First-principles data

With r2SCAN, we obtain for strontium metaantimonate (space group C2/m) a D_calc of 5.238 g cm⁻³, an average distance from each atom to its closest neighbor of 2.005 Å, an a of 10.03 Å, a length of lattice vector b of 3.979 Å, a lattice parameter c of 7.650 Å and an interaxial angle β in the conventional cell of 117.5 °.
Calculations on Ag4Al5 (100) (space group P-1) (16.1 Å thick layer) with PBEsol yield a surface formation energy of 1.13 J m-2.
With LDA, we obtain for a neutral tin monovacancy (site 1 of 2) in SnSi6 (space group Cm) (42-atom simulation cell) a total magnetic moment per cell of 0.066 μB and a maximum spin magnetic moment on a single atom of 0.011 μB.
Calculations on a zinc substitutional on aluminum (site 1 of 6) in ordered AlAs0.5Sb0.5 (space group Pm) (site fraction 1/12) with optB88-vdW (remark: doubtful: it includes the strain energy of another functional's geometry) yield a ΔE_sub of 1.09 eV.
With HSE06, we obtain for Sr2CoTcO6 (space group I4/m) (remark: not the ground state) a maximum spin magnetic moment on a single atom of 2.724 μB.
With HSE03, we obtain for V4SO7 (space group Imm2) (middle pair) an average DOS within approximately ±0.4 eV of the Fermi level of 0.018 states/eV per atom, a total magnetic moment per cell of 8 μB and a maximum spin magnetic moment on a single atom of 1.209 μB.
Calculations on a selenium substitutional on chlorine (site 3 of 3) in ordered ZnCl1.5Br0.5 (space group Pmm2) (site fraction 1/12) with HSE06+D3 yield a calculated largest gap near EF of 2.249 eV, a calculated gap between the highest occupied and lowest unoccupied levels of 2.249 eV, a total magnetic moment per cell of 1 μB and a maximum spin magnetic moment on a single atom of 0.554 μB.
With PBEsol+D3(BJ), we obtain for the (100) surface of GaAl2AsSb2 (space group I-4m2) (4.2 Å film) a CBM depth below vacuum of 3.78 eV.
Calculations on the (110) surface of Ba2HgAsBi (space group Cmc21) (9.2 Å film) with r2SCAN yield an ionization energy of 2.60 eV.
With PET-OMat-S (machine-learned potential), we obtain for a neutral antimony monovacancy (site 2 of 2) in In2Al5As5Sb2 (space group Cm) (42-atom supercell, referenced to the pure elements) a formation energy of 2.61 eV.
With HSE06, we obtain for PdAu2Sn4 (110) (space group C2/m) (11.7 Å thick layer) a calculated electronic band gap of 0.00 eV.
Calculations on neutral antisite vanadium on the aluminum sublattice in V2CoAl (space group I4/mmm) (32-atom simulation cell) with LDA yield an average DOS within approximately ±0.4 eV of the Fermi level of 1.026 states/eV per atom, a spin polarisation near the Fermi level of -0.09 % and a maximum spin magnetic moment on a single atom of 0.051 μB.
Calculations on Ca3GeN3 (space group R-3) with HSE06 (remark: doubtful) yield a calculated largest gap near EF of 1.251 eV.
With PET-OMat-S+D3(BJ) (machine-learned potential), we obtain for the (100) surface of Na2SrCoO4 (space group I-4) (8.5 Å film) a surface formation energy of 0.97 J m-2.
Calculations on a scandium substitutional on niobium in C40 niobium disilicide (Sc doping level: 16.7%) with PBEsol yield an average DOS within approximately ±0.4 eV of the Fermi level of 0.279 states/eV per atom.
With PBEsol+DMFT, we obtain for the (001) surface of FePt2 (space group I4/mmm) (11.3 Å film) a largest long-lived d-shell local moment in the paramagnetic state of 2.691 μB and a largest instantaneous d-electron local moment of 2.894 μB.
With SCAN+rVV10, we obtain for Sc2ZrIn (space group I-4m2) an average DOS within approximately ±0.2 eV of the Fermi level of 1.237 states/eV per atom and an average band velocity magnitude at EF of 1.856 10⁵ m/s.
With r2SCAN, we obtain for a 2D sheet of Pb4O2SBr2 (space group C2/m) (1 ML) a calculated electronic band gap of 2.12 eV.
Calculations on a neutral indium monovacancy in TiCu9In2 (space group C2/m) (36-atom supercell, referenced to the pure elements) with HSE06 (remark: doubtful: it includes the strain energy of another functional's geometry) yield a formation energy of 1.31 eV.
Calculations on a neutral silicon monovacancy (site 2 of 2) in Hf3Si3N8 (space group C2) (28-atom simulation cell) with mBJ (remark: doubtful: the cell, or its vacuum, may be too small for this result) yield a total magnetic moment per cell of 2 μB and a maximum spin magnetic moment on a single atom of 0.438 μB.
Calculations on CsRbCaCl4 (space group I4mm) with GAM yield a calculated electronic band gap of 4.82 eV.
With r2SCAN+SOC, we obtain for a tungsten substitutional on titanium in Zr5Ti2N7 (space group R-3m) (W doping level: 25%) an average DOS within approximately ±0.4 eV of the Fermi level of 0.364 states/eV per atom.
With MS-PBEl, we obtain for an indium substitutional on silver (11-fold site) in La2Ag3Cu2 (space group C2/m) (site fraction 1/12) an average DOS within approximately ±0.4 eV of the Fermi level of 0.584 states/eV per atom.
Calculations on TiV5Sb2 (space group P-4m2) with r2SCAN yield an average DOS within approximately ±0.4 eV of the Fermi level of 0.999 states/eV per atom.